AM05 predicts that a (100)-oriented MgZn2S3 surface [No. 119] (film thickness 3.8 Å) has a computed E_gap of 3.43 eV.

DFT-PBEsol predicts that a Ca-on-Sc substitution in ScAlO3 perovskite (1 out of 8) (remark: doubtful) has a net μ_spin per cell of 0.335 Bohr magnetons and a maximum spin magnetic moment on a single atom of 0.048 Bohr magnetons.

DFT-HSE06 gives a (101)-oriented BaLa2Zn3 surface [No. 123] (film thickness 14.3 Å) a computed E_gap of 0.00 eV.

HSE06+D3(BJ) predicts that an I-on-Se substitution (site 1 of 4) in TaMoS2Se2 [No. 156] (1 out of 12) has a density of states within about 0.4 eV of the Fermi energy of 0.358 states/eV per atom.

DFT-r2SCAN predicts that MnCr2TiSe6 [R3] has an a of 6.399 Å and a length of lattice vector c of 17.49 Å.

r2SCAN+SOC gives a (11-20)-oriented Pd2InGa surface [No. 194] (film thickness 8.3 Å) a density of states within about 0.2 eV of the Fermi energy of 0.401 states/eV per atom.

HISS predicts that a (010)-oriented ZnWO4 surface [No. 14] (film thickness 7.0 Å) has an E_vac − E_CBM of 4.80 eV.

r2SCAN+rVV10 gives MgBeGe2P3Sb [No. 1] an atomic volume of 21.5 Å³/atom.

DFT-r2SCAN gives a (10-10)-oriented beta-Nb2C surface [No. 162] (film thickness 15.6 Å) a mean NN distance of 2.149 Å, a slab thickness d between the centres of the outermost atoms of 13.96 Å and a shortest interatomic distance of 2.026 Å.

DFT-HSE06 predicts that a Zn-on-Mg substitution in CaMgGa2 [No. 225] (1 out of 8) (remark: doubtful: it includes the strain energy of another functional's geometry) has an energy of substitution of 0.53 eV.

DFT-r2SCAN predicts that MnAu7 [No. 12] has a density of states within about 0.4 eV of the Fermi energy of 0.289 states/eV per atom, a spin polarization P close to the Fermi level of -1.95 % and a maximum spin magnetic moment on a single atom of 4.431 Bohr magnetons.

DFT (LDA) predicts that a (11-20)-oriented Hf2C surface [No. 166] (film thickness 8.1 Å) has a workfunction of 3.47 eV.

DFT-HSE06 predicts that the neutral Pd self-interstitial in LaPdCd [No. 157] (27-atom host supercell) has a density of states within about 0.4 eV of the Fermi energy of 0.548 states/eV per atom.

DFT-PBEsol predicts that CaRu4Sn6 [No. 121] has an atomic volume of 20.9 Å³/atom.

DFT-PBEsol predicts that a (11-20)-oriented slab of In4P3Sb (parent-cubic {110} orientation, thickness of about 11 Å, with replacement of the outermost antimony by arsenic) has a mean NN distance of 2.563 Å, a vertical distance between the top and bottom atoms of 9.379 Å and a separation between a replacement atom and the closest atom in the rest of the thin film of 2.603 Å.

DFT-PBEsol predicts that the (110) surface of TaW4Ir5 [P4/mmm] (5.9 Å film) has a workfunction of 4.89 eV.

DFT-r2SCAN predicts that a neutral Na vacancy (site 2 of 2) in Na2BeGeSe4 [No. 82] (32-atom host supercell) has a computed maximum gap around the Fermi energy of 2.336 eV and a computed gap between the highest occupied and lowest unoccupied levels of 0.000 eV.

MS-PBEl predicts that a (001)-oriented Zr2VN2 surface [No. 12] (film thickness 11.0 Å) has a computed E_gap of 0.00 eV.

r2SCAN+SOC gives the (110) surface of PtCu4 [I4/mmm] (7.7 Å film) (remark: doubtful: it includes the strain energy of another functional's geometry) a surface formation energy of 1.82 J/m².

DFT-r2SCAN gives a (010)-oriented TlInF3 surface [No. 12] (film thickness 4.4 Å) a mean NN distance of 2.163 Å, a slab thickness d between the centres of the outermost atoms of 4.671 Å and a shortest interatomic distance of 2.050 Å.

DFT-HSE06 gives a (10-10)-oriented Hf3C2N surface [No. 164] (film thickness 8.4 Å) a density of states within about 0.2 eV of the Fermi energy of 0.386 states/eV per atom.

DFT-r2SCAN predicts that the (110) surface of Co5GaAl4 [P4/mmm] (4.0 Å film) has a total magnetic moment per atom of 0.69 μB per atom.

r2SCAN+SOC gives a Zn-on-Au substitution (3-fold site) in Sr2Au6Ge3 [No. 157] (1 out of 18) a density of states within about 0.4 eV of the Fermi energy of 0.370 states/eV per atom.

r2SCAN+rVV10 gives a neutral Se-on-Mo antisite (next to 6 S) in Mo3SnS5Se3 [P3m1] (36-atom cell) (remark: doubtful) a net μ_spin per cell of 0.179 Bohr magnetons and a maximum spin magnetic moment on a single atom of 0.076 Bohr magnetons.

DFT-PBEsol predicts that a (100)-oriented slab of CaCuAl (ca. 14 Å thick, in the ordered crystal's own setting, outermost Cu sites occupied by Ag) has a density of states within about 0.2 eV of the Fermi energy of 0.480 states/eV per atom.

HSEsol predicts that a (010)-oriented Bi3SeS3 surface [No. 11] (film thickness 7.7 Å) has a computed smallest valence-to-conduction band gap at the same k-point of 0.973 eV.

DFT-PBEsol gives Sc2Ag2HfZrS8 [No. 12] an atomic volume of 21.2 Å³/atom.

MACE-MPA-0 (machine-learned potential) gives Ca3InO [No. 221] a VRH shear modulus G of 27.07 GPa, a Hill-averaged Young's modulus of 68.72 GPa, an elastic stiffness coefficient c11 of 64.85 GPa, an elastic stiffness coefficient c12 of 42.09 GPa, an elastic stiffness coefficient c44 of 47.73 GPa and a Poisson's ratio νH in the Hill approximation of 0.269.

PET-OMat-S (machine-learned potential) gives HfZrTi2N4 [No. 166] an elastic stiffness coefficient c44 of 162.6 GPa and a Poisson's ratio νH in the Hill approximation of 0.260.

DFT-PBEsol gives the (11-20) surface of BaRhCu2 [R-3m] (4.3 Å film) a workfunction of 3.69 eV.

HISS gives Fe2AgS3 [No. 14] a computed E_gap of 0.00 eV.

DFT-r2SCAN gives a neutral Fe vacancy in MnFe2Rh9 [P4/mmm] (48-atom cell) (remark: not the ground state; doubtful) a net μ_spin per cell of 44.47 Bohr magnetons.